First-principles data

Task: estimate the r²SCAN result for a (10-12)-oriented surface of Y2HfGeN2 (P63/mmc, No. 194).
Answer: E_vac − EF 3.02 eV

Task: estimate the PBEsol result for SrCu6HgIn6O14 (R-3, No. 148).
Answer: G 33 GPa and modulus of elasticity in tension 92 GPa

Task: estimate the r²SCAN result for Li24Hf12AsN23 (R3, No. 146).
Answer: volume 10.2 Å³ per atom

Task: estimate the r2SCAN+rVV10 result for K2SiAs2 (Ibam, No. 72).
Answer: volume 29.0 Å³ per atom

Q: What does r²SCAN give for the (121) surface of BiNbO4 (C2/c)?
A: The surface energy is 0.54 J m-2.

Q: What does r²SCAN give for the (10-17) surface of Ni4Al3Si5 (R3m) (no spin)?
A: The surface energy is 1.73 J m-2.

Task: estimate the r²SCAN result for a (101)-oriented surface of KMnS2 (I-42d, No. 122) (alt. termination).
Answer: surface energy 0.44 J m-2

Q: What does r²SCAN give for WIrSi (Pnma, No. 62)?
A: The heat of formation is -0.40 eV atom⁻¹.

Task: estimate the r²SCAN result for Ni8SnP24 (Pm-3, No. 200).
Answer: heat of formation -0.26 eV atom⁻¹

Task: estimate the r2SCAN+rVV10 result for SrHo2Te4 (R-3m, No. 166).
Answer: G 17 GPa and modulus of elasticity in tension 42 GPa

Q: What does r²SCAN give for a (11-20)-oriented surface of LiBa3SbO6 (R-3c, No. 167)?
A: The surface energy is 0.89 J m-2.

Q: What does RPBE give for the (0001) surface of OsIr2 (P-3m1)?
A: The DFT-RPBE adsorption energy E_ads of N is 0.39 eV, the DFT-RPBE adsorption energy E_ads of O is 1.14 eV and the RPBE adsorption energy of N relative to that of O is -0.75 eV.

Task: estimate the r2SCAN+rVV10 result for BaBi2Ru8O24 (Cm, No. 8).
Answer: largest local moment 1.35 μB, volume magnetization μ0M 0.00 T and E(lowest non-FM order) − E(FM) -201 meV per magnetic atom

Task: estimate the PBEsol result for CaZr2N3 (I4/mmm).
Answer: G 155 GPa and modulus of elasticity in tension 376 GPa

Task: estimate the r2SCAN, against HSE06's band edges result for an interstitial H atom in NiHf3S6 (R3, No. 146).
Answer: donor ionisation energy (EC − ED) 0.25 eV, min(ET − EV, EC − ET) for the deepest defect level 0.25 eV, acceptor transition level relative to the valence band maximum 0.95 eV and formation energy of H_i⁺ at the VBM 0.80 eV

Q: What does r²SCAN give for NdMg2SbO6 (R-3, No. 148)?
A: The K0 is 140 GPa.